Calculated properties

* tetragonal SnLiCsN₂ (space group P4̄m2), under biaxial strain of +0.5% in the (001) plane: PBEsol+D3(BJ) electron band mass 0.21 m₀
* tetragonal Li₂GeWO₆ (space group P4/m): PBEsol electron band mass 0.38 m₀